DFT results

Within LDA, In5AlAs6 [P31m] is found to have a volume of 26.6 Å³ per atom.